Simulation summary

Sr2AgRhO6 (P21/c) by r²SCAN -> site-projected magnetic moment of Ag 0.51 Bohr magnetons, site-projected magnetic moment of Rh 1.18 Bohr magnetons
Ti2MnCo3 (P-3m1, No. 164) by r²SCAN -> site-projected magnetic moment of Mn 3.45 Bohr magnetons
Na3U3NpN8 (R-3m) by r²SCAN -> site-projected magnetic moment of Np -1.11 Bohr magnetons
Ba2CaFeO6 (Fm-3m, No. 225) by r2SCAN+U -> site-projected magnetic moment of Fe 2.57 Bohr magnetons, site-projected magnetic moment of O 0.17 Bohr magnetons
AcCoPH (P4/nmm, No. 129) by r²SCAN -> site-projected magnetic moment of Co 0.80 Bohr magnetons
EuMg5Sb4 (P-3m1, No. 164) by r2SCAN+rVV10 -> site-projected magnetic moment of Eu 6.90 Bohr magnetons
Co3Ni3Pt (P6_3/m, No. 176) by r²SCAN -> site-projected magnetic moment of Co 2.07 Bohr magnetons, site-projected magnetic moment of Ni 0.82 Bohr magnetons, site-projected magnetic moment of Pt 0.41 Bohr magnetons
Ni4IrCu4 (I4/mmm) by r²SCAN -> site-projected magnetic moment of Ni 0.49 Bohr magnetons, site-projected magnetic moment of Ir 0.51 Bohr magnetons
Li2IrCl6 (lithium hexachloroiridate(IV)) (R-3, No. 148) by r2SCAN+rVV10 -> site-projected magnetic moment of Ir 0.52 Bohr magnetons, site-projected magnetic moment of Cl 0.05 Bohr magnetons
Mn4Ni15In (P4/mmm, No. 123) by r²SCAN -> site-projected magnetic moment of In -0.03 Bohr magnetons
FeNiRh4In2 (P4/mmm, No. 123) by r²SCAN -> site-projected magnetic moment of Fe 3.49 Bohr magnetons, site-projected magnetic moment of Ni 1.05 Bohr magnetons, site-projected magnetic moment of Rh 0.54 Bohr magnetons
NaAgMoBr6 (P-31c) by r2SCAN+U+rVV10 -> site-projected magnetic moment of Mo 1.69 Bohr magnetons